{"compound": "Mn3WO6", "space_group": "R-3, #148", "method": "r²SCAN", "MFP below which phonons contribute 50% of κ_lat at 300 K (r²SCAN, BTE) [nm]": 15.0, "4ph scattering rate Γ_4ph normalised by the total rate for heat-carrying modes at 300 K (BTE with r2SCAN force constants) [%]": 12.0}
{"compound": "SrCaYRuO6", "space_group": "Pc, #7", "method": "r²SCAN", "MFP below which phonons contribute 50% of κ_lat at 300 K (r²SCAN, BTE) [nm]": 30.3, "4ph scattering rate Γ_4ph normalised by the total rate for heat-carrying modes at 300 K (BTE with r2SCAN force constants) [%]": 12.0}
{"compound": "BiMoO4", "space_group": "Cmcm", "method": "r²SCAN", "MFP below which phonons contribute 50% of κ_lat at 300 K (r²SCAN, BTE) [nm]": 6.3, "4ph scattering rate Γ_4ph normalised by the total rate for heat-carrying modes at 300 K (BTE with r2SCAN force constants) [%]": 16.7}
{"compound": "AgIn3Sb2Te2", "space_group": "P-4m2, #115", "method": "r2SCAN+rVV10", "MFP below which phonons contribute 50% of κ_lat at 300 K (r²SCAN, BTE) [nm]": 37.8, "4ph scattering rate Γ_4ph normalised by the total rate for heat-carrying modes at 300 K (BTE with r2SCAN force constants) [%]": 30.0}
{"compound": "Sn2Te3", "space_group": "R-3m, #166", "method": "r2SCAN+rVV10", "MFP below which phonons contribute 50% of κ_lat at 300 K (r²SCAN, BTE) [nm]": 15.5, "4ph scattering rate Γ_4ph normalised by the total rate for heat-carrying modes at 300 K (BTE with r2SCAN force constants) [%]": 7.8, "relative increase in κph at T = 300 K with all elements monoisotopic (r²SCAN including dispersion forces) [%]": 1.2}
{"compound": "Ag4Mo5O17", "space_group": "P-1, #2", "method": "r²SCAN", "MFP below which phonons contribute 50% of κ_lat at 300 K (r²SCAN, BTE) [nm]": 9.5, "4ph scattering rate Γ_4ph normalised by the total rate for heat-carrying modes at 300 K (BTE with r2SCAN force constants) [%]": 14.7}
{"compound": "Ho3CrO6", "space_group": "R-3", "method": "r²SCAN", "MFP below which phonons contribute 50% of κ_lat at 300 K (r²SCAN, BTE) [nm]": 165.7, "4ph scattering rate Γ_4ph normalised by the total rate for heat-carrying modes at 300 K (BTE with r2SCAN force constants) [%]": 2.1}
{"compound": "La2SiP", "space_group": "Cmcm, #63", "method": "r²SCAN", "MFP below which phonons contribute 50% of κ_lat at 300 K (r²SCAN, BTE) [nm]": 65.0, "4ph scattering rate Γ_4ph normalised by the total rate for heat-carrying modes at 300 K (BTE with r2SCAN force constants) [%]": 7.1}